Simulation summary

ZnMn3Cr8S16 [R3m, no. 160]; r2SCAN; mean Zn on-site force constant 96 N/m; mean Mn on-site force constant 121 N/m; mean Cr on-site force constant 195 N/m; mean S on-site force constant 151 N/m